Simulation summary

Compound	Space group	Functional	Computed monolayer Eg,dir − Eg [eV]	Monolayer ionization potential [eV]	Vacuum potential step across an isolated monolayer [eV]	Computed Eg(monolayer) − Eg(bulk) [eV]	Areal magnetization of an isolated monolayer [μB per nm²]
Ni14O13F2	R-3m, rhombohedral	r²SCAN+U+rVV10	0.09	8.22	0.00	0.00	0
NbSiSe3	R-3, rhombohedral	r²SCAN+rVV10	0.26	5.14	0.00	0.08	0
Sb4Te3Se3	Cm	r²SCAN+rVV10	0.21	5.19	0.23	0.57	0